Simulation summary

Within PBEsol+D3, InMg2 [P-62m] is found to have a computed VBM–CBM gap of 0.00 eV. Experimentally, it has a band gap of 0 eV (a metal, no gap).

Within HSE06 hybrid DFT, PdIrBaO6 [P312] is found to have a computed VBM–CBM gap of 1.52 eV.

RhKS2 [R-3m] was studied in HSE06 hybrid DFT, where its computed VBM–CBM gap equals 0.78 eV.

Co4Mn3Ge [I4/mmm] (-0.8% isotropic strain within the (100) plane) was studied in HSE06 hybrid DFT, where its computed VBM–CBM gap equals 0.00 eV.